Calculated properties

compound	case	functional	remark	(+1/0) charge transition level above the VBM of amorphous Si3N4 [eV]	(0/-1) charge transition level above the VBM of amorphous Si3N4 [eV]
N vacancy with added O near the interface of SiO2 on Si3N4 (model 2)	0.0 Å deep in a-Si3N4, measured from interface 1	TASK	one site in one model; the same calculation in HSE06 missed its lab check	1.51	2.74
a-Al2O3/a-Si3N4 interface with a nearby nitrogen vacancy	a-Si3N4 side, 4.1 Å from interface 2, site with 2 Si nearest neighbors	r²SCAN	one site in one model; the same calculation in HSE06 missed its lab check	2.05	2.38